{"formula": "Al4Se3S", "sg": "P-6m2", "xc": "PBE+D3(BJ)", "electron effective mass m* [m_0]": 0.68}